Calculated properties

| Formula | Space group | Theory | Result | experimental value |
|---|---|---|---|---|
| YNi4Ga2 | #136 | r2SCAN | ρ_calc 7.87 g/cm³; signed distance to the hull of all other phases (positive above) 63 meV per atom; cohesive energy 4.50 eV/atom; total DOS at the Fermi energy 0.52 per eV per atom | - |
| LiIrS2 | P-3m1 | r²SCAN+rVV10 | ρ_calc 6.99 g/cm³; signed distance to the hull of all other phases (positive above) 7 meV per atom; cohesive energy 4.73 eV/atom | - |
| La3InCl3 | Pm-3m | r²SCAN+rVV10 | ρ_calc 4.69 g/cm³; signed distance to the hull of all other phases (positive above) 77 meV per atom; cohesive energy 4.54 eV/atom; total DOS at the Fermi energy 0.25 per eV per atom | - |
| LaPt | Pm-3m | r2SCAN | ρ_calc 11.37 g/cm³; signed distance to the hull of all other phases (positive above) 130 meV per atom; cohesive energy 5.95 eV/atom; total DOS at the Fermi energy 0.69 per eV per atom | - |
| LuPtTe | #129 | r²SCAN+rVV10 | ρ_calc 11.96 g/cm³; signed distance to the hull of all other phases (positive above) 200 meV per atom; cohesive energy 5.57 eV/atom; total DOS at the Fermi energy 0.29 per eV per atom | - |
| NpNi2BN | Cmcm | r2SCAN | ρ_calc 11.12 g/cm³; signed distance to the hull of all other phases (positive above) -24 meV per atom; cohesive energy 5.77 eV/atom; total DOS at the Fermi energy 0.68 per eV per atom | - |
| Al6C3N2 | #166 | r2SCAN | ρ_calc 3.15 g/cm³; cohesive energy 5.58 eV/atom | density 3.076 g/cm³ (X-ray density, X-ray diffraction) |
| Rh2GaTe | #129 | PBE | ρ_calc 8.45 g/cm³; signed distance to the hull of all other phases (positive above) 34 meV per atom; cohesive energy 4.58 eV/atom; total DOS at the Fermi energy 0.55 per eV per atom | - |
| rubidium zirconate | #12 | r2SCAN | ρ_calc 5.04 g/cm³; signed distance to the hull of all other phases (positive above) 94 meV per atom; cohesive energy 5.19 eV/atom | - |
| chrysoberyl (beryllium aluminate) | - | r2SCAN | ρ_calc 3.71 g/cm³; signed distance to the hull of all other phases (positive above) -16 meV per atom; cohesive energy 6.42 eV/atom | density 3.75 g/cm³ (chrysoberyl, from specific gravity) |
| EuThF6 | P-6m2 | r2SCAN | ρ_calc 7.53 g/cm³; signed distance to the hull of all other phases (positive above) 28 meV per atom; cohesive energy 5.95 eV/atom; total DOS at the Fermi energy 1.00 per eV per atom | - |
| A-type Pr2O3 | P-3m1 | r2SCAN | ρ_calc 6.88 g/cm³; signed distance to the hull of all other phases (positive above) -446 meV per atom | density 7.07 g/cm³ (hexagonal, printed as relative density) |
| Mg2TiTa3O12 | #35 | r2SCAN | ρ_calc 6.81 g/cm³; signed distance to the hull of all other phases (positive above) 77 meV per atom; cohesive energy 6.68 eV/atom; total DOS at the Fermi energy 0.23 per eV per atom | - |
| DyPdSi | #62 | r2SCAN | ρ_calc 8.82 g/cm³; total DOS at the Fermi energy 0.474 per eV per atom | - |
| BaSrF4 | #129 | r²SCAN+rVV10 | ρ_calc 4.71 g/cm³; signed distance to the hull of all other phases (positive above) 15 meV per atom; cohesive energy 5.52 eV/atom | - |
| Ge2O3Cl2 | #150 | r2SCAN | ρ_calc 2.39 g/cm³; signed distance to the hull of all other phases (positive above) 62 meV per atom; cohesive energy 4.20 eV/atom | - |
| TiPt3 | #59 | r2SCAN | ρ_calc 17.40 g/cm³; signed distance to the hull of all other phases (positive above) 42 meV per atom; cohesive energy 6.31 eV/atom; total DOS at the Fermi energy 0.38 per eV per atom | - |
| HfSnBr6 | #148 | r²SCAN+rVV10 | ρ_calc 5.15 g/cm³; signed distance to the hull of all other phases (positive above) 32 meV per atom; cohesive energy 3.65 eV/atom | - |
| TlHgCl3 | #62 | r²SCAN+rVV10 | ρ_calc 6.34 g/cm³; signed distance to the hull of all other phases (positive above) -15 meV per atom; cohesive energy 2.43 eV/atom | - |
| Na3B2H6(BH4) | #6 | r2SCAN | ρ_calc 1.06 g/cm³; signed distance to the hull of all other phases (positive above) 28 meV per atom; cohesive energy 3.17 eV/atom | - |
| CsSrY2Te4 | R-3m | PBE | ρ_calc 5.19 g/cm³; cohesive energy 4.01 eV/atom; total DOS at the Fermi energy 0.38 per eV per atom | - |
| Li2PtCl6 | #162 | r²SCAN+rVV10 | ρ_calc 3.65 g/cm³; cohesive energy 3.28 eV/atom | - |
| cadmium metaphosphate | #82 | r2SCAN | ρ_calc 3.41 g/cm³; signed distance to the hull of all other phases (positive above) 78 meV per atom; cohesive energy 4.86 eV/atom | CdP2O6 (orthorhombic, P212121): density 3.88 g/cm³ (X-ray diffraction) |
| YAcS2 | R-3m | r2SCAN | ρ_calc 6.42 g/cm³; signed distance to the hull of all other phases (positive above) 16 meV per atom; cohesive energy 5.65 eV/atom; total DOS at the Fermi energy 0.39 per eV per atom | - |
| RbBiCo2O6 | R-3 | r2SCAN | ρ_calc 5.37 g/cm³; signed distance to the hull of all other phases (positive above) 29 meV per atom; cohesive energy 4.27 eV/atom | - |
| Tl2Ag2SiS4 | #72 | r²SCAN+rVV10 | ρ_calc 6.23 g/cm³; signed distance to the hull of all other phases (positive above) -10 meV per atom; cohesive energy 3.65 eV/atom | - |
| LiBa2CaBiI4 | #36 | r2SCAN | ρ_calc 4.94 g/cm³; signed distance to the hull of all other phases (positive above) 64 meV per atom; cohesive energy 3.32 eV/atom | - |
| Mg2OCl2 | #166 | optB86b-vdW | ρ_calc 2.78 g/cm³ | - |
| fcc copper | - | PBE | ρ_calc 8.83 g/cm³; cohesive energy 3.52 eV/atom; total DOS at the Fermi energy 0.31 per eV per atom | density 8.96 g/cm³ (cubic, 298 K), cohesive energy 3.51 eV per atom (0 K) |
| Tl2Si4O9 | C2 | r²SCAN+rVV10 | ρ_calc 4.68 g/cm³; signed distance to the hull of all other phases (positive above) 40 meV per atom; cohesive energy 5.89 eV/atom | - |
| thulium tritelluride | #63 | rev-vdW-DF2 | ρ_calc 7.81 g/cm³; signed distance to the hull of all other phases (positive above) -18 meV per atom; total DOS at the Fermi energy 0.25 per eV per atom | - |
| α-hafnium nitride bromide | - | r²SCAN+D4 | ρ_calc 7.05 g/cm³; signed distance to the hull of all other phases (positive above) 11 meV per atom | - |